[r²SCAN] Ac2LiNbO6 [P2_1/c]: bulk modulus B = 92 GPa
[r²SCAN] GaMoO4 [C2/m]: bulk modulus B = 140 GPa